Ge5SiAsP5 in Cm, no. 8, 2D form, number of layers: 3
functional: PBEsol+D3(BJ)
remark: doubtful
E_vac − E_CBM: 4.41 eV

GeTe, (10-10) thin film, approx. thickness 7 Å, S instead of the outermost Te
functional: PBE
E_vac − E_CBM: 4.71 eV

GeSb2Se2Te2 in R3m, no. 160, 2D form, 1-layer
functional: r2SCAN+rVV10
remark: doubtful
E_vac − E_CBM: 5.58 eV

SnGeS2 in Pmc21, sheet, 3 layers
functional: rev-vdW-DF2
remark: doubtful
E_vac − E_CBM: 3.35 eV

wurtzite BP(10-10) surface, 11.0 Å thick
functional: SCAN
E_vac − E_CBM: 4.47 eV

PbTe in Fm-3m, (110) surface, 13.5 Å film
functional: HSE06
E_vac − E_CBM: 3.79 eV
experimental value: PbTe (Fm-3m): electron affinity = 4.6 eV

Ag2GeS3(100) surface in Cmc21, no. 36, 17.5 Å thick
functional: r2SCAN
E_vac − E_CBM: 4.50 eV

ScAlO3(11-20) surface in R-3, no. 148, 10.0 Å thick
functional: r2SCAN
E_vac − E_CBM: 2.54 eV

CuTaS3(001) surface in Pnma, no. 62, 11.7 Å thick
functional: HSE06
E_vac − E_CBM: 4.96 eV

Cd3ZnS2Se2(010) surface in Cm, no. 8, 10.4 Å thick
functional: HSE06@PBE
E_vac − E_CBM: 4.15 eV

GeBiSbTe4 in R3m, sheet, 1 layer
functional: optB86b-vdW
remark: doubtful
E_vac − E_CBM: 4.93 eV

Cu2WS4 in P-42m, no. 111, 2D form, number of layers: 3
functional: r2SCAN+D3(BJ)
E_vac − E_CBM: 4.24 eV

Al2O3, (0001) thin film, approx. thickness 9 Å, In instead of the outermost Al
functional: PBE
E_vac − E_CBM: 2.48 eV

InTe in R3m, no. 160, 2D form, number of layers: 3
functional: PBE+D3(BJ)
remark: doubtful
E_vac − E_CBM: 4.13 eV

SnSSe in P63mc, no. 186, 2D form, 1-layer
functional: HSE06@PBE
remark: doubtful
E_vac − E_CBM: 5.13 eV

Ta2O5, (010) thin film, thickness: approx. 13 Å
functional: PBE
E_vac − E_CBM: 4.58 eV

MgBrI in P3m1, sheet, 1 layer
functional: r2SCAN
E_vac − E_CBM: 2.16 eV

wurtzite GaP in P63mc, (11-20) surface, 11.6 Å film
functional: HSE06@PBE
E_vac − E_CBM: 3.64 eV
experimental value: GaP (F-43m): electron affinity = 4 eV (300 K)

PbO, sheet
functional: HSE06
E_vac − E_CBM: 1.71 eV

BiNbO4 in P2/c, (010) surface, 11.5 Å film
functional: PBE
E_vac − E_CBM: 4.44 eV

ferroelectric orthorhombic ZrO2(100) surface, 5.3 Å thick
functional: PBE
E_vac − E_CBM: 3.68 eV
experimental value: ZrO2 (phase not stated): electron affinity = 2.4 eV

Ba2S3(110) surface in I41md, no. 109, 6.2 Å thick
functional: PBEsol
E_vac − E_CBM: 2.38 eV

Sb4P3I3, 2D form
functional: PBE
remark: doubtful
E_vac − E_CBM: 4.59 eV

rock-salt AgBr in Fm-3m, (001) surface, 11.7 Å film
functional: PBE+D3(BJ)
E_vac − E_CBM: 4.53 eV
experimental value: AgBr (Fm-3m): electron affinity = 3.5 eV (approximate value)